{"formula": "Cu2Zn7", "sg": "P-31m, no. 162", "xc": "DFT-r2SCAN", "states at the Fermi level [per eV per atom]": 0.24}